| Formula | Case | Functional | Remark | Result |
|---|---|---|---|---|
| amorphous SiO2 with 4.1 OH per nm² | Si(NCO)4 adsorbed on a full inhibitor layer of (dimethylamino)trimethylsilane (bound by SiMe3(NMe2) + H* → SiC3H9* + C2H7N; 2.8 per nm²), 1.45 nm² cell | r2SCAN+rVV10 | one patch of a glass that a learned potential made; the slab has a lower form | shortest distance from the molecule's O to the surface's H 2.06 Å; Si height of the precursor above the pristine layer's top heavy atom 0.3 Å; Q_Bader(adsorbate) -0.03 e |
| bare Ru(0001) | reaction HfCp(NMe2)3 → C11H22HfN3* + H* (by C-H scission; HfCp(NMe2)3 = (cyclopentadienyl)tris(dimethylamido)hafnium) at a full inhibitor layer of 1-octanethiol (bound by OctSH → C8H17S* + ½ H2; 5.7 per nm²), 1.57 nm² cell, gas at 10 Pa | transition-state theory on rev-vdW-DF2//r2SCAN+rVV10 | not checked against measurements; from a constrained structure, not a true saddle; the inhibitors move aside, over an unknown barrier; with estimated vibrations | Arrhenius parameter E_a for the rate constant from the adsorbed state at 250 °C 8.08 eV; base-10 logarithm of the unimolecular rate constant from the adsorbed state in s⁻¹ at 250 °C -69.5; log10 of the reactive uptake coefficient at 250 °C -85.4 |
| hydroxylated monoclinic HfO2(-111), with 2.3 terminal OH and 2.3 bridging OH per nm² | reaction O-H* + RuCp2 → O-Ru(C5H5)* + CpH (RuCp2 = bis(cyclopentadienyl)ruthenium), 1.31 nm² cell | HSE06-D3(BJ)//r2SCAN+rVV10 | r2SCAN+rVV10 missed its lab check on barriers; the reference surface relaxed to a lower form | energy barrier with respect to the adsorbed state 2.11 eV; apparent barrier (transition state vs. separated reactants) 1.15 eV |
| bare TiN(100) slab | reaction [C2H4S2]H* + Ru(EtCp)2 → [C2H4S2]Ru(EtCp)* + EtCpH (Ru(EtCp)2 = bis(ethylcyclopentadienyl)ruthenium) at a full inhibitor layer of 1,2-ethanedithiol (bound by ethanedithiol → C2H5S2* + ½ H2; 3.4 per nm²), surface cell area 1.78 nm², p = 10 Pa | transition-state theory on r2SCAN+rVV10 | not checked against measurements; an unconfirmed saddle; other bonds change too; the reference layer relaxed to a lower form; with estimated vibrations | log10 of net reaction events per site per second at 150 °C, disregarding competing reactions -20.4; log10 of net reaction events per site per second at 250 °C, disregarding competing reactions -16.7; log10 of net reaction events per site per second at 350 °C, disregarding competing reactions -14.1 |
| bare W(110) | reaction MoCl5 → MoCl4* + Cl* at a full inhibitor layer of pinacolborane (bound by HBpin → BC6H12O2* + ½ H2; 2.7 per nm²), less one molecule per cell,, 1.48 nm² cell | optB88-vdW//r2SCAN+rVV10 | not checked against measurements; other bonds change too | adsorbed-product state energy with respect to the isolated reactants -7.06 eV |
| Cu(100) (clean surface) | inhibitor layer of butanethiol (bound by BuSH → C4H9S* + ½ H2), 1.01 nm² of surface per supercell | r2SCAN+rVV10 | this method missed its lab check on layers' densities and losses | reaction energy per newly adsorbed molecule as the surface density rises from 0 to 1 molecules/nm² -2.09 eV |